{"formula": "LuCuAl", "sg": "P-62m", "xc": "r2SCAN meta-GGA", "remark": "metallic, and in good metals electrons carry most of the heat", "B/G": 2.02, "vl [km s⁻¹]": 4.44, "S-wave velocity VS [km s⁻¹]": 2.43, "average speed of sound [km s⁻¹]": 2.70, "TD [K]": 308, "glass limit of κ_lat [W/(m·K)]": 0.76}
{"formula": "Bi4Ag4Ca3", "sg": "Immm", "xc": "r2SCAN+rVV10", "NN Ag–Bi separation [Å]": 2.84, "NN Ca–Bi separation [Å]": 3.27, "NN Ca–Ag separation [Å]": 3.41}
{"formula": "Sc4RhGa12", "sg": "Im-3m", "xc": "r2SCAN meta-GGA", "imaginary part of the interband dielectric function at 3 eV": 18, "imaginary part of the interband dielectric function at 5 eV": 11}
{"formula": "In2AuLa", "sg": "I4/mmm", "xc": "r2SCAN meta-GGA", "L* (CIELAB colour)": 86, "colour parameter a*": -1, "colour coordinate b*": 9, "chroma in the CIE L*a*b* colour space": 10}
{"formula": "Sr2WO5", "sg": "Cmcm", "xc": "r2SCAN meta-GGA", "W 5d orbital occupancy per atom": 3.0, "band center ε_5d − E_VBM of occupied W states [eV]": -3.83, "O 2p orbital occupancy per atom": 5.0, "band center ε_2p − E_VBM of occupied O states [eV]": -1.84}
{"formula": "Al8Cu4Nd", "sg": "I4/mmm", "xc": "r2SCAN meta-GGA", "reflectance (λ = 450 nm) [%]": 66, "reflectance (λ = 550 nm) [%]": 63, "reflectance (λ = 633 nm) [%]": 63, "reflectance (λ = 650 nm) [%]": 63}
{"formula": "Sn2AgBaS4", "sg": "Cmcm", "xc": "r2SCAN+rVV10", "volume-specific absorption cross-section σ_abs/V of a small sphere in H₂O (400–700 nm) [μm²/μm³]": 6.9, "volume-specific absorption cross-section σ_abs/V of a small sphere in H₂O (700–1350 nm) [μm²/μm³]": 3.7}
{"formula": "Na4Ce3BiS8", "sg": "R-3m", "xc": "r2SCAN meta-GGA", "NN Bi–S separation [Å]": 2.84, "NN Ce–S separation [Å]": 2.85, "NN Na–S separation [Å]": 2.95}
{"formula": "Ta3LaSr2O11", "sg": "Immm", "xc": "r2SCAN shifted to the HSE06 gap", "direct absorption edge (α = 1 μm⁻¹) [eV]": 5.14, "calculated absorption onset relative to the band gap [eV]": 0.56, "direct absorption edge (α = 10 μm⁻¹) [eV]": 5.49, "absorption coefficient at 589 nm from direct transitions [per μm]": 0.00, "theoretical maximum power conversion efficiency of a 0.5 μm thick solar cell from direct absorption [%]": 0.0}
{"formula": "Sn8CoLa4", "sg": "Pmm2", "xc": "r2SCAN meta-GGA", "ΔHf [eV per atom]": -0.65}
{"formula": "Zn3Au9Ca2", "sg": "C222", "xc": "r2SCAN meta-GGA", "crystallographic density Dx [g/cm3]": 13.1}
{"formula": "Ca2Pd2Ag", "sg": "Immm", "xc": "r2SCAN meta-GGA", "real part of the dielectric constant at a wavelength of 633 nm": -1.5, "imaginary dielectric function ε2(633 nm)": 11}
{"formula": "SrAgSb", "sg": "P-62m", "xc": "r2SCAN+rVV10", "mean Bader atomic volume of strontium [Å^3]": 19.6, "mean Bader atomic volume of silver [Å^3]": 24.3, "mean Bader atomic volume of antimony [Å^3]": 36.7}
{"formula": "Na2Ca3Si3O10", "sg": "C2/c", "xc": "r2SCAN meta-GGA", "mean Bader atomic volume of sodium [Å^3]": 8.7, "mean Bader atomic volume of calcium [Å^3]": 12.3, "mean Bader atomic volume of silicon [Å^3]": 2.8, "mean Bader atomic volume of oxygen [Å^3]": 17.3}
{"formula": "IrRh2Mg", "sg": "Cmmm", "xc": "r2SCAN meta-GGA", "imaginary part of the interband dielectric function at 0.5 eV": 96, "imaginary part of the interband dielectric function at 0.75 eV": 91, "imaginary part of the interband dielectric function at 1 eV": 61, "imaginary part of the interband dielectric function at 1.25 eV": 42, "imaginary part of the interband dielectric function at 1.5 eV": 37, "imaginary part of the interband dielectric function at 2 eV": 22}
{"formula": "LiNiPdO4", "sg": "Imma", "xc": "r2SCAN+U", "electron DOS mass mde [m₀]": 4.8, "effective DOS Nc (T = 300 K) [cm^-3]": 2.6e+20, "energy of the next same-spin conduction band above the lowest conduction band [eV]": 0.00, "energy of the opposite-spin conduction band minimum above the CBM [eV]": 0.92, "effective mass of holes [m₀]": 2.3, "mh* (DOS) [m₀]": 2.1}
{"formula": "Y3SI7", "sg": "P3m1", "xc": "r2SCAN+rVV10", "volume per atom [A^3/atom]": 39.2}
{"formula": "Sc8P3S4", "sg": "C2/m", "xc": "r2SCAN meta-GGA", "ρλ figure of merit along the worst transport axis [×10⁻¹⁶ Ω m²]": 27.0}
{"formula": "C20H20N4O6S2", "sg": "P-1", "xc": "r2SCAN+rVV10", "main component Vzz of the EFG tensor at S [×10²¹ V/m²]": 0.77, "sulfur electric field gradient (EFG) asymmetry parameter": 0.85, "abs(CQ) for S [MHz]": 1.29, "highest S NQR frequency [MHz]": 0.720}
{"formula": "Pd21La2Si6", "sg": "Fm-3m", "xc": "r2SCAN meta-GGA", "imaginary part of the interband dielectric function at 3 eV": 12, "imaginary part of the interband dielectric function at 5 eV": 6.0}
{"formula": "C10H6N2O2", "sg": "P-1", "xc": "r2SCAN + SOC", "magnitude of the valence-band spin splitting [meV]": 0.00, "valence-band linear Rashba/Dresselhaus spin-splitting coefficient [eV Å]": 0.00, "conduction-band spin splitting [meV]": 0.00, "conduction band spin splitting parameter αc [eV Å]": 0.00}
{"formula": "NaTlIn2I4", "sg": "P2/m", "xc": "r2SCAN+rVV10", "electron effective mass [m₀]": 0.31}
{"formula": "Zn6CuZr2", "sg": "P-3m1", "xc": "r2SCAN meta-GGA", "volume-specific absorption cross-section σ_abs/V of a small sphere in H₂O (400–700 nm) [μm²/μm³]": 19, "volume-specific absorption cross-section σ_abs/V of a small sphere in H₂O (700–1350 nm) [μm²/μm³]": 5.1}
{"formula": "Sn2CoLa3", "sg": "Pnma", "xc": "r2SCAN meta-GGA", "mean Bader charge on lanthanum atoms [e]": 1.29, "mean Bader charge on cobalt atoms [e]": -0.75, "mean Bader charge on tin atoms [e]": -1.56}
{"formula": "LaMg4Pd", "sg": "Pmma", "xc": "r2SCAN meta-GGA", "La 5d orbital occupancy per atom": 2.8, "centroid of the occupied La 5d PDOS (EF = 0) [eV]": -1.31, "La 4f orbital occupancy per atom": 0.1, "centroid of the occupied La 4f PDOS (EF = 0) [eV]": -1.13, "Pd 4d orbital occupancy per atom": 9.6, "centroid of the occupied Pd 4d PDOS (EF = 0) [eV]": -3.41}
{"formula": "CuAg2BaF6", "sg": "P21/c", "xc": "r2SCAN+U", "saturation magnetisation μ_0M_s [T]": 0.075}
{"formula": "ThFr2I6", "sg": "Fm-3m", "xc": "r2SCAN+rVV10", "Th 6d orbital occupancy per atom": 2.3, "Th 5f orbital occupancy per atom": 0.7, "band center ε_5f − E_VBM of occupied Th states [eV]": -0.73, "I 5p orbital occupancy per atom": 5.4, "band center ε_5p − E_VBM of occupied I states [eV]": -1.19}
{"formula": "C2H11N9O8", "sg": "Cc", "xc": "r2SCAN+rVV10", "energy offset between the first and second valence bands [eV]": 0.00}
{"formula": "In3La4Ge", "sg": "Pmm2", "xc": "r2SCAN meta-GGA", "maximum spin moment within an atomic sphere [Bohr magnetons]": 0.19}
{"formula": "Ga2VTi", "sg": "P4/mmm", "xc": "r2SCAN meta-GGA", "imaginary part of the interband dielectric function at 0.5 eV": 35, "imaginary part of the interband dielectric function at 0.75 eV": 28, "imaginary part of the interband dielectric function at 1 eV": 36, "imaginary part of the interband dielectric function at 1.25 eV": 27, "imaginary part of the interband dielectric function at 1.5 eV": 21, "imaginary part of the interband dielectric function at 2 eV": 18}
{"formula": "Ca5Si3F", "sg": "I4/mcm", "xc": "r2SCAN meta-GGA", "ωp [eV]": 1.30, "rms Fermi velocity ⟨v_F²⟩^(1/2) [×10⁵ m/s]": 2.18, "figure of merit ρ0λ [×10⁻¹⁶ Ω m²]": 70.6, "ħω_p,min [eV]": 1.10, "max. plasma freq. [eV]": 1.63, "product of bulk resistivity and mean free path (ρ0λ) along the optimal axis [×10⁻¹⁶ Ω m²]": 44.1}
{"formula": "RuNb", "sg": "P4/mmm", "xc": "r2SCAN meta-GGA", "Nb 4d orbital occupancy per atom": 4.0, "centroid of the occupied Nb 4d PDOS (EF = 0) [eV]": -3.36, "Ru 4d orbital occupancy per atom": 7.3, "centroid of the occupied Ru 4d PDOS (EF = 0) [eV]": -3.43}